Formula & Space group & System & Method & Remark & Result \\
\hline
Mn2NbHf & Fm-3m & (110) facet, 6.5 Å slab & hybrid DFT (HSE06) & - & D(E) averaged from about 0.2 eV below to about 0.2 eV above EF 0.650 states/eV per atom; spin polarization near EF -38.68 %; max. atomic spin moment ms 3.488 Bohr magnetons \\
ZrMgSb & - & (001) film, slab thickness of about 7 Å, indexed in the ordered cell, Mg atoms nearest the surface replaced with Zn & hybrid DFT (HSE06) & - & D(E) averaged from about 0.2 eV below to about 0.2 eV above EF 0.368 states/eV per atom \\
Al3PdIr2Zr3 & P-62m & (10-10) facet, 18.5 Å slab & optB88-vdW & - & D(E) averaged from about 0.2 eV below to about 0.2 eV above EF 0.620 states/eV per atom \\
Ag3AuLa3 & Imm2 & (100) facet, 5.6 Å slab & vdW-DF-cx & - & D(E) averaged from about 0.2 eV below to about 0.2 eV above EF 0.861 states/eV per atom \\
VNb2ZrN4 & Imm2 & (100) facet, 7.4 Å slab & hybrid DFT (HSE06) & - & D(E) averaged from about 0.2 eV below to about 0.2 eV above EF 0.329 states/eV per atom \\
CuRuO4 & P2_1/c & (001) facet, 10.3 Å slab & DFT (r2SCAN) & - & D(E) averaged from about 0.2 eV below to about 0.2 eV above EF 0.575 states/eV per atom \\
Zr3CAs & Cmcm & (110) surface, 6.6 Å film & DFT (PBEsol) & - & D(E) averaged from about 0.2 eV below to about 0.2 eV above EF 0.823 states/eV per atom \\
Ag2Pd5 & C2/c & (001) facet, 10.7 Å slab & r²SCAN+SOC & - & D(E) averaged from about 0.2 eV below to about 0.2 eV above EF 1.441 states/eV per atom \\
Ti2MoGe6 & C222 & (001) surface, 6.7 Å film & hybrid DFT (HSE06) & - & D(E) averaged from about 0.2 eV below to about 0.2 eV above EF 0.574 states/eV per atom \\
Pt2FeZr5 & Pbam & (100) facet, 7.2 Å slab & N12 & - & D(E) averaged from about 0.2 eV below to about 0.2 eV above EF 0.733 states/eV per atom \\
Ti4Ru5Sn & P4/mmm & (110) surface, 8.7 Å film & vdW-DF-cx & - & D(E) averaged from about 0.2 eV below to about 0.2 eV above EF 0.647 states/eV per atom \\
PdPtSi4 & R-3m & - & DFT (PBEsol) & - & D(E) averaged from about 0.2 eV below to about 0.2 eV above EF 0.336 states/eV per atom \\
YCa4Se5 & I4/mmm & (110) facet, 11.6 Å slab & hybrid DFT (HSE06) & - & D(E) averaged from about 0.2 eV below to about 0.2 eV above EF 0.142 states/eV per atom \\
SrAg2GaSi & I4mm & (100) surface, 8.9 Å film & rev-vdW-DF2 & - & D(E) averaged from about 0.2 eV below to about 0.2 eV above EF 0.384 states/eV per atom \\
NiRu3Mo2 & P3m1 & (11-20) facet, 5.4 Å slab & DFT (r2SCAN) & - & D(E) averaged from about 0.2 eV below to about 0.2 eV above EF 1.128 states/eV per atom \\
Y2LaMg2 & Cmcm & (001) facet, 5.5 Å slab & DFT (r2SCAN) & - & D(E) averaged from about 0.2 eV below to about 0.2 eV above EF 1.192 states/eV per atom \\
Ni3Sn-type La3Al & P63/mmc & - & r²SCAN+SOC & - & D(E) averaged from about 0.2 eV below to about 0.2 eV above EF 1.081 states/eV per atom \\
NiFe2Mn & R-3m & (11-20) facet, 6.1 Å slab & DFT (r2SCAN) & - & D(E) averaged from about 0.2 eV below to about 0.2 eV above EF 0.728 states/eV per atom; spin polarization near EF -64.93 %; max. atomic spin moment ms 4.130 Bohr magnetons \\
YScAu2Ga2 & - & (11-20) film, about 9 Å thick, with Ag for the outermost Au & DFT (r2SCAN) & - & D(E) averaged from about 0.2 eV below to about 0.2 eV above EF 0.485 states/eV per atom \\
PdBaP & I4_1md & (100) facet, 8.7 Å slab & r²SCAN+SOC & - & D(E) averaged from about 0.2 eV below to about 0.2 eV above EF 0.692 states/eV per atom \\
ZrCr2Al4 & I4/mmm & (101) surface, 11.8 Å film & r²SCAN-L & - & D(E) averaged from about 0.2 eV below to about 0.2 eV above EF 0.662 states/eV per atom \\
Mg3Y3Ir2Au & P-62m & (10-10) surface, 6.4 Å film & DFT (PBEsol) & - & D(E) averaged from about 0.2 eV below to about 0.2 eV above EF 0.591 states/eV per atom \\
ScSrSb & P4/nmm & (100) facet, 9.0 Å slab & r²SCAN+SOC & - & D(E) averaged from about 0.2 eV below to about 0.2 eV above EF 0.920 states/eV per atom \\
Ga2Pt2Ca & - & (100) film, with a thickness of about 8 Å, orientation given in the ordered crystal's own axes & hybrid DFT (HSE06) & - & D(E) averaged from about 0.2 eV below to about 0.2 eV above EF 0.340 states/eV per atom \\
PtPd2Ge2 & Cmc2_1 & - & DFT (PBEsol) & - & D(E) averaged from about 0.2 eV below to about 0.2 eV above EF 0.354 states/eV per atom; polycrystalline shear modulus in the Voigt-Reuss-Hill approximation 37.06 GPa; Young's modulus (Voigt–Reuss–Hill average) 103.3 GPa; Poisson's ratio (Voigt–Reuss–Hill average) 0.394; longitudinal sound velocity vl (polycrystalline) 4.233 km/s; shear sound speed (polycrystalline) 1.770 km/s \\
Pt2Fe & I4/mmm & (001) facet, 5.7 Å slab & DFT (PBEsol) & - & D(E) averaged from about 0.2 eV below to about 0.2 eV above EF 0.827 states/eV per atom; spin polarization near EF -23.55 %; max. atomic spin moment ms 3.042 Bohr magnetons; E_MAE (easy axis > 0) 3.296 meV per atom; magnetocrystalline anisotropy energy per unit film area (positive for an easy axis) 21.40 mJ/m²; orbital magnetic moment of the most magnetic element 0.020 Bohr magnetons \\
MgNiSi & P4/nmm & - & DFT (r2SCAN) & - & D(E) averaged from about 0.2 eV below to about 0.2 eV above EF 0.492 states/eV per atom \\
Pd2YSi & P6_3/mmc & (10-10) facet, 11.0 Å slab & SCAN+rVV10 & doubtful & D(E) averaged from about 0.2 eV below to about 0.2 eV above EF 0.507 states/eV per atom \\
Ca2Ni2Zn & Immm & (100) surface, 6.1 Å film & hybrid DFT (HSE06) & doubtful & D(E) averaged from about 0.2 eV below to about 0.2 eV above EF 0.368 states/eV per atom \\
Ga2In2PSb3 & R-3m & - & OFR2 & - & D(E) averaged from about 0.2 eV below to about 0.2 eV above EF 0.478 states/eV per atom \\
Zn3AuIr2 & P4/mmm & (101) facet, 11.6 Å slab & hybrid DFT (HSE06) & - & D(E) averaged from about 0.2 eV below to about 0.2 eV above EF 0.304 states/eV per atom \\
GaAuCa & C2/m & (100) facet, 7.7 Å slab & DFT (r2SCAN) & - & D(E) averaged from about 0.2 eV below to about 0.2 eV above EF 0.603 states/eV per atom \\